Computed values

| Formula | Symmetry | Case | Theory | Volume [Å³ per atom] |
|---|---|---|---|---|
| Al2InSb3 | P3m1, no. 156 | under an applied pressure of 1.5 GPa | PET-MAD-S 1.6 (machine-learned potential) | 30.3 |